{"compound": "Ta2RhNiCu2Al2", "space_group": "P-4m2", "method": "DFT-HSE06", "electronic DOS in a window of about ±0.2 eV centered on the Fermi energy [states/eV per atom]": 0.235}
{"compound": "CsRbIBr", "space_group": "Imm2", "method": "DFT-PBEsol", "formation energy per atom [eV/atom]": -1.8}